Calculated properties

Formula	Space group	System	Functional	Result
GeSiO4	Fmmm	-	GGA-PBE	maximum distance from O to its first-shell neighbors 1.752 Å
PbPdO$_2$ (lead palladium oxide)	#74	+1.5% [001] uniaxial strain	GGA-PBE	maximum distance from O to its first-shell neighbors 2.061 Å; mean transverse normal strain -0.480 %